Calculated properties

Co6GeSi (P4/mmm), dilute Zn solute by r²SCAN => relaxation volume of Zn on the Si site 2.8 Å^3